ωB97X-D3(BJ) run on gaseous ZrCl4(NH3)⁺, doublet, cation of: amminetetrachlorozirconium finished: shortest centre–ligand Zr–Cl bond distance = 2.279 Å, longest Zr–Cl distance from the central atom to a ligand = 2.464 Å, r(Zr-N) = 2.305 Å, minimum Cl-Zr-Cl angle = 63 °, widest Cl–Zr–Cl angle = 123 °, θ_min(Cl–Zr–N) = 82 °
ωB97X-D3(BJ) run on gaseous ZrCl2(NEtMe)⁺, singlet, rearranged, cation of: dichloro(ethylmethylamido)zirconium finished: shortest Zr–Cl distance = 2.290 Å, r(Zr-N) = 1.922 Å
ωB97X-D3(BJ) run on gaseous ZrCl4(NMe3)⁺, doublet, in loosely held pieces, cation of: tetrachloro(trimethylamine)zirconium finished: shortest Zr–Cl distance = 2.289 Å, r(Zr-N) = 4.166 Å
PBE0-D3(BJ) run on gaseous ZrCl3(hmds), hmds: bis(trimethylsilyl)amido finished: shortest Zr-Cl bond length (center to ligand) = 2.340 Å, maximum centre–ligand Zr–Cl bond distance = 2.354 Å, d_Zr-N (central atom-ligand bond) = 1.989 Å, q(Zr) of the central atom, IAO = 1.31 e, QTAIM atomic charge q(Zr) at the central atom = 2.38 e
ωB97X-D3(BJ) run on gaseous ZrCl3(NEtMe), name: trichloro(ethylmethylamido)zirconium finished: shortest centre–ligand Zr–Cl bond distance = 2.339 Å, longest Zr–Cl distance from the central atom to a ligand = 2.354 Å, r(Zr-N) = 1.964 Å, minimum Cl-Zr-Cl angle = 110 °, widest Cl–Zr–Cl angle = 112 °, θ_min(Cl–Zr–N) = 107 °
ωB97X-D3(BJ) run on gaseous ZrCl3(OCH2CF3)⁻, doublet, anion of: trichloro(2,2,2-trifluoroethoxo)zirconium finished: shortest centre–ligand Zr–Cl bond distance = 2.434 Å, longest Zr–Cl distance from the central atom to a ligand = 2.450 Å, r(Zr-O) = 1.989 Å, minimum Cl-Zr-Cl angle = 96 °, widest Cl–Zr–Cl angle = 138 °, θ_min(Cl–Zr–O) = 91 °
PBE0-D3(BJ) run on gaseous ZrCl3(acac), acac: acetylacetonato finished: shortest Zr-Cl bond length (center to ligand) = 2.347 Å, maximum centre–ligand Zr–Cl bond distance = 2.369 Å, shortest Zr-O bond length (center to ligand) = 2.062 Å, maximum centre–ligand Zr–O bond distance = 2.127 Å, q(Zr) of the central atom, IAO = 1.41 e, QTAIM atomic charge q(Zr) at the central atom = 2.52 e
ωB97X-D3(BJ) run on gaseous ZrCl3(NHtBu)⁻, doublet, anion of: (tert-butylamido)trichlorozirconium finished: shortest centre–ligand Zr–Cl bond distance = 2.445 Å, longest Zr–Cl distance from the central atom to a ligand = 2.467 Å, r(Zr-N) = 2.060 Å, minimum Cl-Zr-Cl angle = 102 °, widest Cl–Zr–Cl angle = 130 °, θ_min(Cl–Zr–N) = 103 °
PBE0-D3(BJ) run on gaseous ZrCl2(NMe2)2 finished: shortest Zr-Cl bond length (center to ligand) = 2.377 Å, maximum centre–ligand Zr–Cl bond distance = 2.387 Å, d_Zr-N (central atom-ligand bond) = 1.996 Å, q(Zr) of the central atom, IAO = 1.32 e, QTAIM atomic charge q(Zr) at the central atom = 2.36 e
ωB97X-D3(BJ) run on gaseous ZrCl4(NCMe)⁻, doublet, in loosely held pieces, anion of: (acetonitrile)tetrachlorozirconium finished: shortest Zr–Cl distance = 2.414 Å, r(Zr-N) = 6.439 Å